Hg2GeO4 (No. 70), (0 1 0) slab, on: cation by r2SCAN meta-GGA (remark: with the NH3 split) → adsorption energy of NH3 on a metal or metalloid ion -1.28 eV
Pd2Ce3O8 (No. 139), (1 1 2) slab, on: cation by r2SCAN meta-GGA → adsorption energy of NH3 on a metal or metalloid ion -1.88 eV